NiRhBO5 in P-1, triclinic was studied in r2SCAN+U (remark: without LO-TO splitting), where its highest optical phonon frequency at Γ equals 883 cm-1.